SrZnSn$_2$(11-1) in P2$_1$/m, No. 11 by r2SCAN meta-GGA → work function 3.70 eV
Ga$_4$SnSb$_2$Te in I-42m, No. 121 by HSE06 hybrid DFT → calculated band gap 0.66 eV